- C14 ZrAl2 in P63/mmc: PBEsol, quasi-harmonic to first order mean linear thermal expansion at 300 K by PBEsol 9.6 10⁻⁶/K, mean linear thermal expansion from 300 to 1000 K by PBEsol 10.4 10⁻⁶/K, mean Grüneisen parameter at 300 K by PBEsol 1.57, thermal pressure coefficient at 300 K by PBEsol 3.37 MPa/K
- Li₂S₃Ti in C2/m, monoclinic: GGA-PBE calculated least direct gap 0.89 eV